{"formula": "Sc3Pd2Ni", "sg": "P4/mmm", "xc": "DFT (PBEsol)", "lowest q = 0 optical phonon frequency ν_opt (minus sign if imaginary) [cm^-1]": 78.60}
{"formula": "Na7TaO6", "sg": "R3", "xc": "r²SCAN+D3(BJ)-ATM", "lowest q = 0 optical phonon frequency ν_opt (minus sign if imaginary) [cm^-1]": 76.18, "average electronic part of the relative permittivity": 3.036, "n_∞ (orientational average)": 1.742, "double refraction (n_e − n_o)": -0.024}
{"formula": "AgHg2AlS4", "sg": "I-42m", "xc": "PET-OMat-S+D3(BJ) (machine-learned potential)", "lowest q = 0 optical phonon frequency ν_opt (minus sign if imaginary) [cm^-1]": 25.10}
{"formula": "Ge3C", "sg": "P-3m1", "xc": "GFN1-xTB (tight binding)", "lowest q = 0 optical phonon frequency ν_opt (minus sign if imaginary) [cm^-1]": 40.34}
{"formula": "kesterite Cu2ZnGeS4", "sg": "I-4", "xc": "MACE-MPA-0+D3(BJ) (machine-learned potential)", "lowest q = 0 optical phonon frequency ν_opt (minus sign if imaginary) [cm^-1]": 76.93}
{"formula": "Nb2TiSiC4", "sg": "P3m1", "case": "+1.6% uniaxial strain along [11-20]", "xc": "DFT (PBEsol)", "lowest q = 0 optical phonon frequency ν_opt (minus sign if imaginary) [cm^-1]": 91.80}
{"formula": "SrCu2GaSn", "sg": "Imm2", "case": "at the lattice parameters of SrAg2GaSn", "xc": "DFT (PBEsol)", "lowest q = 0 optical phonon frequency ν_opt (minus sign if imaginary) [cm^-1]": 50.84}
{"formula": "TaO", "sg": "P4/nmm", "case": "on the lattice of VO", "xc": "DFT (r2SCAN)", "lowest q = 0 optical phonon frequency ν_opt (minus sign if imaginary) [cm^-1]": 168.2}